Computed values

| Formula | Symmetry | Theory | Result |
|---|---|---|---|
| rhombohedral Ga2MgGeO6 | R3, No. 146 | r2SCAN+rVV10 | m*_DOS,e 0.30 m_e; minimum directional electron effective mass 0.31 m_e; largest principal value of the conduction-band effective mass tensor 0.31 m_e; vertical energy gap from the conduction band edge to the next band up 3.83 eV; hole DOS mass 7.95 m_e; hole effective mass in the lightest direction 2.56 m_e |
| rhombohedral Ni2ZrTbSb2 | R3m, No. 160 | r²SCAN | volume 20.1 Å³/atom |